When Ru at the W Σ3 (111) symmetric tilt GB with [1-10] tilt axis (bcc) (solute coverage of one atom per 0.70 nm²) is calculated with r²SCAN (remark: this method missed its lab check), the segregation energy from a substitutional site in bulk W (negative if bound) (most stable site) is -1.54 eV.